Relaxed structures from a DFT study of interstitial F at the Si core of the basal 30° Shockley partial in SiC (P63mc)

They can include metastable forms and reference structures, such as a clean host or a free molecule. Learned potentials proposed many of the starting structures, and made any amorphous part.

The defect in the dipole's cell (C448FSi448, charge -3), relaxed in r2SCAN:
897
Lattice="19.1785 -20.1684 -0.681 18.2296 20.1684 0.7312 0 0 12.3107" pbc="T T T"
Si 11.865 0.266 0.042
Si 20.813 -2.198 0.13
C 15.392 -0.33 0.083
C 17.27 -17.956 0.195
Si 20.836 -17.332 0.197
C 20.894 -5.354 0.242
Si 19.104 -4.729 0.229
C 19.047 -2.835 0.158
C 24.426 -2.801 0.18
Si 15.489 -2.219 0.192
Si 26.205 -2.131 0.177
C 15.554 -15.434 0.293
C 20.89 -15.44 0.255
Si 19.117 -14.813 0.267
C 19.147 -12.913 0.302
C 24.506 -12.925 0.324
Si 15.589 -12.292 0.333
Si 20.93 -12.292 0.302
C 15.594 -10.404 0.33
C 20.934 -10.397 0.307
Si 17.371 -9.774 0.307
Si 22.715 -9.763 0.327
C 17.361 -7.88 0.286
C 22.705 -7.861 0.318
Si 15.582 -7.262 0.299
Si 20.918 -7.244 0.285
C 15.561 -5.376 0.272
Si 13.781 -4.756 0.311
Si 24.472 -4.694 0.278
C 13.741 -2.864 0.275
Si 10.248 -2.315 0.334
C 13.81 -12.905 0.371
C 10.257 -10.391 0.428
C 26.289 -10.4 0.388
Si 12.037 -9.777 0.378
C 12.032 -7.893 0.357
Si 10.252 -7.286 0.417
Si 26.284 -7.207 0.393
C 10.248 -5.414 0.42
C 26.28 -5.297 0.359
Si 28.071 -9.765 0.453
C 28.066 -7.854 0.478
Si 8.478 -4.784 0.494
C 8.486 -2.907 0.532
C 31.671 -5.348 0.601
Si 29.891 -4.688 0.552
C 29.932 -2.788 0.619
Si 4.997 -2.219 0.647
Si 8.662 0.252 0.587
C 3.22 -2.847 0.663
Si 31.746 -2.185 0.7
C 5.074 -0.328 0.743
Si 3.325 0.317 0.773
Si 35.424 0.324 0.839
C 31.852 -0.294 0.851
C 3.427 2.203 0.872
Si 7.048 2.788 0.933
Si 30.095 0.345 0.964
C 8.847 2.117 0.984
C 30.187 2.236 1.037
Si 33.739 2.844 0.967
C 7.092 4.687 0.999
Si 5.304 5.337 0.969
Si 7.114 7.862 1.048
Si 10.695 5.296 1.124
Si 32.019 5.368 1.076
C 10.692 7.213 1.13
F 27.583 0.454 1.208
Si 28.455 2.924 1.156
C 28.482 4.801 1.162
Si 26.709 5.408 1.24
C 26.71 7.292 1.231
Si 12.472 7.853 1.209
Si 28.489 7.902 1.173
C 12.465 9.754 1.217
Si 24.927 10.398 1.227
C 24.928 12.28 1.221
Si 12.47 12.927 1.25
C 25.004 2.251 1.303
Si 12.519 2.786 1.347
C 12.496 4.685 1.257
C 23.182 4.751 1.318
Si 16.076 5.348 1.325
Si 21.406 5.369 1.339
C 16.053 7.245 1.284
C 21.384 7.263 1.307
Si 17.828 7.875 1.303
Si 23.155 7.894 1.283
C 17.818 9.764 1.291
C 23.15 9.775 1.264
Si 14.248 10.391 1.262
Si 19.597 10.398 1.291
C 14.252 12.291 1.282
C 19.603 12.291 1.297
Si 17.827 12.915 1.307
Si 23.158 12.909 1.267
C 17.853 14.803 1.339
C 23.174 14.79 1.298
Si 16.081 15.439 1.34
Si 21.409 15.431 1.335
Si 25.094 0.348 1.406
C 14.337 2.19 1.415
C 19.701 2.216 1.421
Si 17.915 2.836 1.421
Si 23.23 2.858 1.363
C 17.864 4.726 1.355
C 16.135 17.332 1.402
Si 17.923 17.966 1.417
C 23.341 -0.293 1.503
Si 19.799 0.32 1.528
C 18.006 19.858 1.494
C 18.052 -0.322 1.57
Si 14.448 0.298 1.596
C 19.932 -17.959 1.721
Si 18.167 -17.33 1.742
C 16.391 -2.847 1.732
C 21.725 -2.822 1.691
Si 18.147 -2.21 1.685
Si 23.498 -2.176 1.683
C 12.661 -0.352 1.691
C 18.218 -15.439 1.8
Si 16.449 -14.81 1.832
Si 21.795 -14.818 1.803
C 21.824 -12.915 1.84
Si 18.257 -12.293 1.844
C 18.261 -10.402 1.845
Si 20.04 -9.769 1.843
C 14.694 -7.881 1.848
C 20.03 -7.872 1.826
Si 18.247 -7.254 1.817
C 18.224 -5.365 1.78
C 23.579 -5.337 1.818
Si 16.44 -4.74 1.793
Si 21.781 -4.717 1.774
C 27.197 -2.712 1.814
Si 12.827 -2.233 1.806
C 16.476 -12.913 1.864
Si 12.927 -12.279 1.918
Si 23.61 -12.294 1.86
C 12.929 -10.398 1.909
C 23.611 -10.394 1.873
Si 14.704 -9.774 1.871
Si 25.395 -9.758 1.917
C 25.387 -7.846 1.921
Si 12.913 -7.267 1.883
Si 23.597 -7.23 1.861
C 12.893 -5.38 1.867
Si 11.113 -4.758 1.942
Si 27.189 -4.64 1.905
C 11.066 -2.832 1.949
Si 9.365 -9.776 1.975
C 9.361 -7.899 1.961
Si 7.589 -7.276 2.02
Si 28.964 -7.219 2.035
C 7.597 -5.402 2.043
C 28.974 -5.316 2.056
Si 5.837 -4.75 2.103
Si 7.663 -2.256 2.114
Si 32.582 -4.721 2.163
C 5.875 -2.858 2.16
C 32.637 -2.827 2.231
Si 2.348 -2.206 2.213
Si 29.046 -2.132 2.181
C 7.825 -0.367 2.191
Si 34.434 -2.198 2.268
C 2.421 -0.315 2.29
Si 0.668 0.323 2.315
Si 6.023 0.292 2.271
C 34.528 -0.307 2.364
Si 32.77 0.332 2.405
C 6.126 2.176 2.44
Si 4.343 2.821 2.428
C 32.843 2.22 2.501
C 4.397 4.715 2.491
C 29.275 -0.291 2.558
Si 9.779 2.729 2.612
Si 31.085 2.855 2.576
C 9.791 4.648 2.627
C 31.125 4.749 2.619
Si 7.999 5.311 2.563
C 8.011 7.225 2.593
C 27.603 2.392 2.742
Si 29.37 5.414 2.689
C 29.379 7.296 2.7
Si 9.793 7.851 2.659
C 9.788 9.757 2.682
Si 11.569 10.394 2.747
Si 25.85 2.913 2.826
C 25.82 4.794 2.799
Si 13.393 5.329 2.798
Si 24.054 5.395 2.843
C 13.376 7.231 2.763
C 18.721 7.254 2.849
C 24.042 7.283 2.82
Si 15.154 7.865 2.811
Si 20.495 7.882 2.844
Si 25.819 7.9 2.776
C 15.145 9.758 2.806
C 20.486 9.769 2.828
C 25.815 9.776 2.757
Si 16.926 10.394 2.828
Si 22.263 10.401 2.808
C 11.569 12.301 2.773
C 16.932 12.289 2.84
C 22.267 12.289 2.809
Si 15.152 12.916 2.83
Si 20.495 12.915 2.837
C 11.605 2.136 2.888
C 22.355 2.229 2.922
Si 15.235 2.823 2.944
Si 20.578 2.845 2.946
C 15.19 4.713 2.864
C 20.526 4.735 2.889
Si 18.746 5.359 2.887
C 15.18 14.806 2.863
C 20.517 14.799 2.868
Si 18.749 15.436 2.887
C 18.796 17.328 2.945
C 25.95 -0.274 2.985
Si 22.443 0.333 3.031
C 17.034 2.206 2.969
C 15.4 -0.334 3.128
C 20.692 -0.311 3.082
Si 17.145 0.31 3.084
C 19.046 -2.835 3.238
Si 20.812 -2.199 3.21
Si 27.624 0.558 3.19
C 17.271 -17.957 3.272
Si 20.837 -17.333 3.271
C 20.891 -15.441 3.332
Si 19.117 -14.813 3.344
C 15.562 -5.377 3.346
C 20.894 -5.354 3.321
Si 19.103 -4.729 3.308
C 13.741 -2.868 3.332
C 24.429 -2.799 3.26
Si 15.489 -2.222 3.257
Si 26.211 -2.116 3.276
Si 11.788 0.256 3.291
C 15.554 -15.434 3.369
C 13.809 -12.903 3.448
C 19.147 -12.913 3.379
C 24.504 -12.922 3.402
Si 15.589 -12.292 3.409
Si 20.93 -12.292 3.379
C 15.594 -10.404 3.404
C 20.934 -10.397 3.385
Si 17.371 -9.774 3.383
Si 22.715 -9.763 3.405
C 12.033 -7.893 3.434
C 17.362 -7.88 3.362
C 22.705 -7.862 3.396
Si 15.583 -7.262 3.377
Si 20.918 -7.245 3.363
C 26.281 -5.295 3.436
Si 13.782 -4.758 3.384
Si 24.473 -4.691 3.356
C 10.258 -10.39 3.506
C 26.289 -10.401 3.465
Si 12.038 -9.776 3.454
Si 28.071 -9.765 3.53
Si 10.252 -7.287 3.485
Si 26.285 -7.205 3.47
C 10.247 -5.417 3.49
C 28.066 -7.854 3.555
Si 8.475 -4.79 3.582
Si 29.899 -4.703 3.632
C 8.473 -2.918 3.642
Si 10.227 -2.314 3.595
C 31.678 -5.356 3.678
C 3.22 -2.846 3.735
C 29.952 -2.821 3.704
Si 4.998 -2.218 3.716
Si 31.761 -2.188 3.782
C 5.082 -0.327 3.786
Si 3.328 0.316 3.831
Si 8.59 0.266 3.835
C 31.919 -0.299 3.947
Si 35.427 0.324 3.918
C 3.429 2.203 3.946
Si 30.177 0.334 4.049
Si 7.033 2.804 4.019
Si 33.74 2.844 4.045
Si 5.3 5.341 4.047
C 8.812 2.14 4.08
C 30.208 2.241 4.126
C 7.084 4.698 4.078
Si 7.113 7.861 4.126
C 10.216 -0.506 4.155
Si 28.48 2.975 4.24
C 28.499 4.84 4.249
Si 10.696 5.298 4.198
Si 32.019 5.37 4.153
C 10.693 7.213 4.206
C 12.502 4.689 4.328
Si 26.715 5.416 4.318
C 26.71 7.298 4.309
Si 12.473 7.853 4.286
Si 28.491 7.902 4.252
C 12.466 9.753 4.294
C 23.15 9.776 4.342
Si 14.249 10.389 4.339
Si 24.928 10.399 4.304
C 24.929 12.281 4.298
Si 12.473 12.923 4.327
Si 23.158 12.909 4.343
C 24.99 2.249 4.392
Si 12.532 2.796 4.418
Si 23.226 2.861 4.444
C 17.863 4.724 4.433
C 23.18 4.753 4.397
Si 16.075 5.346 4.403
Si 21.406 5.37 4.417
C 16.052 7.244 4.361
C 21.384 7.264 4.385
Si 17.828 7.874 4.381
Si 23.155 7.895 4.36
C 17.818 9.763 4.369
Si 19.597 10.398 4.368
C 14.255 12.288 4.359
C 19.603 12.29 4.375
Si 17.827 12.915 4.385
C 17.854 14.802 4.417
C 23.174 14.791 4.371
Si 16.082 15.438 4.418
Si 21.409 15.432 4.41
Si 25.061 0.342 4.503
C 14.353 2.191 4.487
C 19.7 2.215 4.499
Si 17.913 2.834 4.499
C 16.135 17.332 4.48
Si 17.924 17.966 4.495
C 23.318 -0.296 4.589
Si 19.794 0.319 4.608
C 18.007 19.858 4.573
C 12.845 -0.368 4.747
C 18.037 -0.32 4.65
Si 14.532 0.297 4.658
C 19.936 -17.96 4.798
Si 18.169 -17.331 4.82
C 16.38 -2.843 4.811
C 21.724 -2.823 4.77
Si 18.141 -2.209 4.763
Si 23.497 -2.176 4.762
C 18.219 -15.439 4.877
Si 16.449 -14.81 4.909
Si 21.792 -14.814 4.882
C 16.475 -12.912 4.942
C 21.823 -12.913 4.918
Si 18.257 -12.293 4.922
Si 23.61 -12.294 4.939
C 18.261 -10.401 4.922
Si 14.71 -9.778 4.948
Si 20.04 -9.769 4.921
C 14.705 -7.893 4.925
C 20.029 -7.871 4.904
Si 18.246 -7.253 4.895
Si 23.597 -7.229 4.939
C 12.927 -5.419 4.944
C 18.22 -5.364 4.858
C 23.579 -5.336 4.896
Si 16.435 -4.738 4.871
Si 21.781 -4.717 4.852
C 27.211 -2.725 4.893
Si 12.872 -2.261 4.88
Si 12.93 -12.274 4.997
C 12.931 -10.394 4.987
C 23.612 -10.394 4.951
Si 25.395 -9.757 4.994
C 9.364 -7.891 5.039
C 25.388 -7.845 4.998
Si 12.93 -7.287 4.961
Si 11.153 -4.837 5.016
Si 27.193 -4.649 4.982
C 11.166 -3.008 5.018
Si 9.367 -9.772 5.053
Si 7.588 -7.278 5.099
Si 28.965 -7.224 5.114
C 7.589 -5.406 5.123
C 28.975 -5.326 5.134
Si 5.827 -4.755 5.181
Si 32.585 -4.724 5.242
C 5.843 -2.871 5.239
Si 7.6 -2.248 5.195
Si 29.06 -2.154 5.238
C 32.645 -2.832 5.313
Si 2.355 -2.206 5.291
Si 34.439 -2.199 5.349
C 7.613 -0.359 5.29
C 2.44 -0.314 5.367
Si 0.678 0.321 5.393
Si 5.926 0.307 5.363
C 34.546 -0.308 5.451
Si 32.796 0.331 5.492
C 6.102 2.189 5.521
Si 4.333 2.832 5.507
C 29.294 -0.306 5.576
Si 27.63 0.561 5.647
C 32.855 2.221 5.583
C 4.391 4.722 5.57
Si 8.002 5.311 5.639
Si 9.796 2.743 5.681
Si 31.099 2.861 5.654
C 9.797 4.656 5.704
C 31.131 4.755 5.7
C 8.011 7.224 5.671
Si 9.794 7.85 5.736
C 27.61 2.419 5.789
Si 29.379 5.428 5.773
C 13.375 7.229 5.841
C 29.384 7.306 5.783
C 9.788 9.756 5.759
C 25.817 9.78 5.836
Si 11.569 10.393 5.824
C 10.241 -0.514 5.895
C 11.636 2.154 5.947
Si 25.85 2.921 5.897
C 15.188 4.713 5.945
C 25.822 4.799 5.874
Si 13.391 5.325 5.879
Si 24.055 5.397 5.919
C 18.721 7.254 5.926
C 24.042 7.285 5.897
Si 15.153 7.864 5.889
Si 20.495 7.882 5.922
Si 25.821 7.902 5.854
C 15.145 9.756 5.884
C 20.487 9.769 5.906
Si 16.926 10.393 5.905
Si 22.263 10.402 5.885
C 11.57 12.298 5.851
C 16.933 12.288 5.918
C 22.268 12.291 5.886
Si 15.154 12.915 5.908
Si 20.496 12.916 5.914
C 15.182 14.804 5.942
C 20.518 14.8 5.946
C 25.973 -0.281 6.021
C 17.03 2.206 6.05
C 22.353 2.23 6.002
Si 15.231 2.822 6.024
Si 20.577 2.846 6.024
C 20.526 4.735 5.967
Si 18.746 5.359 5.964
Si 18.75 15.437 5.965
C 18.8 17.329 6.023
Si 22.445 0.334 6.114
C 15.391 -0.33 6.238
C 20.693 -0.311 6.164
Si 11.865 0.266 6.197
Si 17.14 0.311 6.181
C 19.047 -2.835 6.314
C 24.435 -2.796 6.336
Si 15.489 -2.219 6.348
Si 20.813 -2.198 6.288
Si 26.22 -2.116 6.343
C 17.275 -17.957 6.352
Si 20.835 -17.333 6.352
C 15.557 -15.433 6.449
C 20.89 -15.441 6.41
Si 19.116 -14.813 6.422
C 17.362 -7.879 6.441
Si 20.918 -7.244 6.441
C 15.561 -5.376 6.427
C 20.894 -5.353 6.399
Si 19.104 -4.729 6.385
Si 24.476 -4.689 6.433
C 13.74 -2.864 6.43
C 13.812 -12.901 6.527
C 19.146 -12.913 6.457
C 24.506 -12.925 6.48
Si 15.59 -12.291 6.489
Si 20.93 -12.292 6.457
C 15.595 -10.403 6.485
C 20.934 -10.397 6.463
C 26.289 -10.401 6.543
Si 12.039 -9.775 6.534
Si 17.371 -9.774 6.462
Si 22.715 -9.763 6.483
C 12.033 -7.892 6.512
C 22.705 -7.861 6.474
Si 15.582 -7.262 6.455
Si 26.285 -7.207 6.548
C 26.282 -5.297 6.514
Si 13.781 -4.756 6.467
Si 10.248 -2.315 6.49
C 10.258 -10.387 6.584
Si 28.071 -9.767 6.608
C 28.066 -7.856 6.634
Si 10.253 -7.286 6.572
C 10.248 -5.414 6.575
Si 8.478 -4.784 6.649
Si 29.899 -4.705 6.707
C 8.485 -2.907 6.687
Si 8.662 0.252 6.743
C 31.677 -5.357 6.756
C 3.22 -2.846 6.819
C 29.953 -2.82 6.777
Si 4.997 -2.219 6.802
Si 31.761 -2.187 6.857
C 5.074 -0.328 6.899
Si 3.325 0.316 6.929
C 31.902 -0.297 7.014
Si 35.433 0.324 7
C 3.426 2.203 7.027
Si 30.148 0.338 7.093
C 8.847 2.117 7.139
Si 7.048 2.787 7.088
Si 33.746 2.845 7.124
Si 5.303 5.337 7.125
C 30.209 2.24 7.193
C 7.092 4.687 7.154
Si 32.023 5.373 7.232
Si 7.114 7.861 7.204
Si 28.478 2.955 7.306
C 28.497 4.829 7.322
Si 10.695 5.296 7.279
C 10.692 7.213 7.285
Si 28.492 7.906 7.331
C 12.496 4.685 7.412
Si 26.718 5.415 7.393
C 16.052 7.245 7.439
C 26.712 7.299 7.387
Si 12.472 7.853 7.364
Si 23.156 7.895 7.438
C 12.466 9.753 7.372
C 17.819 9.763 7.447
C 23.15 9.776 7.42
Si 14.249 10.389 7.417
Si 19.597 10.398 7.446
Si 24.928 10.398 7.382
C 14.255 12.287 7.437
C 24.928 12.28 7.377
Si 12.473 12.921 7.405
Si 23.158 12.909 7.423
C 25.002 2.255 7.463
Si 12.519 2.786 7.502
Si 23.229 2.86 7.519
C 17.863 4.726 7.51
C 23.182 4.752 7.473
Si 16.075 5.348 7.48
Si 21.406 5.37 7.494
C 21.384 7.263 7.463
Si 17.828 7.875 7.459
C 19.604 12.29 7.453
Si 17.828 12.915 7.462
C 17.854 14.802 7.495
C 23.173 14.79 7.454
Si 16.083 15.438 7.496
Si 21.409 15.431 7.49
Si 25.126 0.356 7.568
C 14.337 2.19 7.57
C 19.697 2.216 7.576
Si 17.913 2.836 7.576
C 16.137 17.331 7.56
Si 17.925 17.966 7.574
C 18.048 -0.322 7.725
C 23.356 -0.288 7.664
Si 19.794 0.32 7.683
C 18.012 19.858 7.653
C 21.73 -2.819 7.847
Si 18.146 -2.21 7.84
Si 23.507 -2.17 7.837
C 12.661 -0.352 7.846
Si 14.448 0.298 7.751
C 19.933 -17.959 7.878
Si 18.169 -17.33 7.9
C 18.223 -5.365 7.936
Si 16.44 -4.74 7.948
Si 21.783 -4.714 7.929
C 16.39 -2.847 7.887
C 18.219 -15.439 7.957
Si 16.45 -14.81 7.988
Si 21.795 -14.818 7.959
C 16.476 -12.913 8.02
C 21.824 -12.915 7.995
Si 18.257 -12.293 8
Si 23.61 -12.295 8.015
C 18.262 -10.401 8
C 23.611 -10.395 8.028
Si 14.705 -9.773 8.026
Si 20.04 -9.769 7.998
C 14.694 -7.881 8.003
C 20.03 -7.872 7.981
Si 12.913 -7.267 8.039
Si 18.247 -7.254 7.973
Si 23.597 -7.228 8.016
C 12.893 -5.38 8.022
C 23.581 -5.334 7.973
C 27.208 -2.72 7.97
Si 12.827 -2.233 7.962
Si 12.93 -12.276 8.075
C 12.93 -10.396 8.065
Si 9.366 -9.775 8.131
Si 25.395 -9.758 8.072
C 9.362 -7.899 8.117
C 25.387 -7.846 8.076
Si 11.112 -4.758 8.098
Si 27.192 -4.647 8.059
C 11.066 -2.832 8.104
Si 7.589 -7.276 8.176
Si 28.964 -7.224 8.191
C 7.597 -5.401 8.198
C 28.975 -5.324 8.211
Si 5.837 -4.75 8.258
Si 32.584 -4.723 8.319
C 5.875 -2.858 8.315
Si 7.663 -2.256 8.269
Si 29.051 -2.152 8.302
C 7.825 -0.367 8.346
C 32.641 -2.83 8.391
Si 2.348 -2.206 8.37
Si 34.437 -2.199 8.427
C 2.422 -0.315 8.447
Si 6.023 0.292 8.427
Si 27.617 0.562 8.437
C 34.537 -0.308 8.528
Si 0.67 0.322 8.473
C 29.265 -0.294 8.615
Si 32.78 0.331 8.564
C 6.126 2.176 8.595
Si 4.343 2.821 8.584
C 4.397 4.715 8.647
C 32.853 2.221 8.659
Si 31.098 2.861 8.725
Si 7.999 5.311 8.718
C 8.011 7.224 8.748
Si 9.779 2.729 8.768
C 9.791 4.648 8.783
C 31.131 4.754 8.775
Si 29.377 5.422 8.847
Si 9.793 7.85 8.814
C 9.788 9.756 8.837
C 27.616 2.385 8.864
C 13.376 7.231 8.918
C 29.382 7.302 8.861
Si 25.821 7.901 8.931
C 25.816 9.777 8.914
Si 11.569 10.393 8.902
C 11.57 12.298 8.929
C 11.605 2.136 9.043
Si 25.855 2.919 8.972
C 15.189 4.713 9.02
C 20.524 4.736 9.044
C 25.827 4.796 8.95
Si 13.393 5.329 8.953
Si 18.744 5.36 9.042
Si 24.057 5.395 8.996
C 18.721 7.254 9.004
C 24.044 7.282 8.975
Si 15.154 7.865 8.966
Si 20.494 7.883 9
C 15.145 9.757 8.962
C 20.486 9.769 8.983
Si 16.926 10.393 8.983
Si 22.263 10.401 8.963
C 16.932 12.289 8.996
C 22.267 12.289 8.964
Si 15.153 12.915 8.986
Si 20.495 12.915 8.992
C 15.181 14.804 9.02
C 20.517 14.799 9.024
Si 18.749 15.436 9.043
C 26.029 -0.257 9.135
C 17.033 2.206 9.124
C 22.347 2.231 9.073
Si 15.235 2.824 9.099
Si 20.573 2.847 9.099
C 18.797 17.328 9.102
C 20.687 -0.311 9.234
Si 17.143 0.31 9.239
Si 22.435 0.335 9.176
C 15.398 -0.335 9.284
C 17.271 -17.957 9.431
Si 20.838 -17.333 9.428
C 19.046 -2.835 9.393
C 24.442 -2.788 9.412
Si 15.489 -2.222 9.413
Si 20.812 -2.197 9.363
Si 26.23 -2.109 9.427
Si 11.788 0.256 9.446
C 15.555 -15.434 9.527
C 20.891 -15.441 9.488
Si 19.117 -14.812 9.5
C 19.147 -12.913 9.535
Si 20.93 -12.292 9.534
C 20.934 -10.397 9.54
Si 17.371 -9.774 9.539
C 17.361 -7.88 9.517
Si 15.583 -7.262 9.532
Si 20.918 -7.244 9.518
C 15.562 -5.377 9.502
C 20.894 -5.353 9.475
Si 13.782 -4.758 9.539
Si 19.104 -4.729 9.463
Si 24.478 -4.687 9.509
C 13.741 -2.868 9.487
C 13.81 -12.904 9.605
C 24.504 -12.922 9.558
Si 15.589 -12.292 9.565
C 15.594 -10.404 9.56
C 26.289 -10.401 9.621
Si 12.038 -9.776 9.61
Si 22.715 -9.763 9.56
C 12.033 -7.893 9.589
C 22.705 -7.861 9.551
Si 10.252 -7.287 9.64
Si 26.284 -7.208 9.624
C 10.247 -5.416 9.646
C 26.281 -5.299 9.589
C 10.257 -10.39 9.663
Si 28.071 -9.766 9.686
C 28.066 -7.855 9.712
Si 8.475 -4.79 9.737
C 31.674 -5.353 9.833
Si 29.895 -4.7 9.782
C 8.473 -2.918 9.798
C 29.941 -2.809 9.849
Si 10.227 -2.314 9.751
C 3.221 -2.846 9.89
Si 4.999 -2.218 9.871
Si 31.752 -2.185 9.933
C 5.083 -0.327 9.942
Si 3.329 0.316 9.987
Si 8.59 0.266 9.99
C 31.874 -0.294 10.088
Si 35.425 0.324 10.078
Si 30.118 0.35 10.14
C 3.429 2.203 10.102
C 8.812 2.14 10.235
Si 7.033 2.804 10.175
Si 33.741 2.844 10.203
C 7.084 4.698 10.233
Si 5.3 5.341 10.202
C 10.216 -0.506 10.311
C 30.208 2.243 10.264
Si 32.02 5.369 10.31
Si 7.113 7.861 10.281
Si 28.483 2.953 10.362
C 28.494 4.822 10.396
Si 10.696 5.298 10.353
C 10.693 7.213 10.362
Si 12.473 7.853 10.442
Si 28.491 7.902 10.409
C 24.98 2.258 10.527
C 12.502 4.689 10.483
C 23.178 4.755 10.549
Si 26.716 5.413 10.47
C 16.052 7.244 10.517
C 21.384 7.265 10.54
C 26.711 7.296 10.465
Si 17.828 7.874 10.537
Si 23.156 7.894 10.515
C 12.466 9.753 10.45
C 17.818 9.763 10.524
C 23.15 9.775 10.497
Si 14.249 10.39 10.495
Si 19.597 10.398 10.524
Si 24.928 10.398 10.459
C 14.253 12.289 10.514
C 19.603 12.29 10.531
C 24.929 12.281 10.453
Si 12.472 12.924 10.482
Si 17.827 12.915 10.54
Si 23.158 12.909 10.498
C 23.174 14.791 10.527
Si 25.054 0.357 10.604
C 14.353 2.192 10.643
Si 12.532 2.796 10.573
Si 23.217 2.865 10.59
C 17.862 4.725 10.588
Si 16.074 5.347 10.558
Si 21.404 5.372 10.571
C 17.853 14.802 10.573
Si 16.081 15.438 10.574
Si 21.409 15.431 10.566
C 16.135 17.331 10.638
C 23.317 -0.293 10.72
C 19.699 2.216 10.655
Si 17.912 2.834 10.654
Si 17.923 17.966 10.652
C 18.006 19.858 10.733
C 18.035 -0.32 10.805
Si 14.532 0.297 10.814
Si 19.792 0.319 10.76
C 21.726 -2.822 10.922
Si 18.141 -2.209 10.918
Si 23.498 -2.173 10.909
C 12.845 -0.369 10.903
C 19.936 -17.96 10.955
Si 18.169 -17.33 10.977
C 18.219 -15.439 11.034
Si 21.792 -14.813 11.038
C 18.22 -5.364 11.013
C 23.58 -5.334 11.048
Si 16.435 -4.738 11.026
Si 21.782 -4.716 11.006
C 16.38 -2.843 10.966
C 27.202 -2.737 11.044
Si 12.872 -2.261 11.036
Si 16.449 -14.81 11.065
C 16.476 -12.912 11.098
C 21.823 -12.912 11.073
Si 18.257 -12.293 11.078
Si 23.61 -12.294 11.094
C 12.929 -10.398 11.143
C 18.261 -10.401 11.078
C 23.612 -10.394 11.107
Si 14.708 -9.78 11.104
Si 20.04 -9.769 11.076
Si 25.395 -9.757 11.15
C 14.705 -7.894 11.081
C 20.029 -7.871 11.059
Si 12.929 -7.287 11.117
Si 18.246 -7.254 11.05
Si 23.597 -7.228 11.093
C 12.926 -5.419 11.1
Si 27.189 -4.656 11.136
Si 12.927 -12.279 11.153
Si 9.366 -9.772 11.209
C 9.364 -7.891 11.195
C 25.388 -7.845 11.154
Si 11.153 -4.837 11.172
C 11.166 -3.008 11.173
Si 7.587 -7.278 11.255
Si 28.965 -7.222 11.269
C 7.589 -5.406 11.279
C 28.975 -5.32 11.289
Si 5.827 -4.755 11.336
Si 32.581 -4.72 11.396
C 5.843 -2.871 11.395
Si 2.355 -2.206 11.447
Si 7.6 -2.248 11.351
Si 29.029 -2.156 11.372
C 7.614 -0.359 11.445
C 32.635 -2.827 11.467
Si 34.432 -2.198 11.503
C 2.44 -0.314 11.523
Si 0.678 0.321 11.549
Si 5.927 0.307 11.518
C 29.184 -0.275 11.633
C 34.523 -0.306 11.603
Si 32.762 0.332 11.638
C 6.102 2.189 11.676
C 32.844 2.22 11.737
Si 4.334 2.832 11.663
C 4.391 4.722 11.725
Si 9.796 2.743 11.837
Si 31.088 2.854 11.805
Si 8.002 5.311 11.795
C 8.012 7.224 11.826
Si 27.557 0.536 11.893
C 27.591 2.369 11.884
C 9.797 4.656 11.859
C 31.126 4.747 11.855
Si 29.371 5.411 11.926
C 29.379 7.294 11.939
Si 9.794 7.85 11.892
C 9.788 9.757 11.915
Si 25.832 2.919 12.036
C 25.821 4.793 12.026
Si 13.391 5.326 12.034
C 13.375 7.229 11.997
Si 15.153 7.864 12.045
Si 25.821 7.9 12.009
C 15.144 9.757 12.04
C 25.816 9.778 11.991
Si 11.569 10.394 11.98
Si 22.263 10.402 12.041
C 11.569 12.3 12.006
C 22.268 12.29 12.041
C 10.242 -0.514 12.05
C 25.907 -0.297 12.103
C 11.636 2.154 12.102
C 15.188 4.712 12.1
C 20.526 4.735 12.122
Si 18.746 5.359 12.119
Si 24.053 5.395 12.073
C 18.721 7.254 12.082
C 24.043 7.282 12.052
Si 20.495 7.883 12.077
C 20.487 9.769 12.061
Si 16.925 10.394 12.061
C 16.931 12.289 12.074
Si 15.152 12.916 12.063
Si 20.495 12.915 12.07
C 15.178 14.806 12.097
C 20.518 14.8 12.101
Si 18.75 15.437 12.12
C 17.031 2.206 12.206
C 22.354 2.23 12.154
Si 15.232 2.822 12.18
Si 20.576 2.846 12.178
C 18.8 17.329 12.179
C 20.694 -0.311 12.314
Si 17.141 0.311 12.337
Si 22.445 0.334 12.258
